Simulation summary

* monoclinic Al2(HPO3)3·4H2O in #4: r2SCAN bulk-to-shear modulus ratio 1.73, longitudinal wave velocity 5.37 km s⁻¹, shear-wave speed cs 3.07 km s⁻¹, average sound speed v_avg 3.41 km s⁻¹, characteristic Debye temperature Θ 474 K, minimum lattice thermal conductivity 1.4 W/m-K
* orthorhombic copper hafnium tin sulfide CuHfSnS3 in #51: HSE06 calculated fundamental gap including spin–orbit effects 0.00 eV
* tetragonal intermetallic Zr4MnNi in #97: r2SCAN mean Bader basin volume V_Bader of Zr 19.0 Å^3, mean Bader basin volume V_Bader of Mn 19.3 Å^3, mean Bader basin volume V_Bader of Ni 20.0 Å^3
* cubic cerium magnesium silicide Ce6Mg23Si in #225: r2SCAN mean Bader basin volume V_Bader of Ce 28.4 Å^3, mean Bader basin volume V_Bader of Mg 24.8 Å^3, mean Bader basin volume V_Bader of Si 33.9 Å^3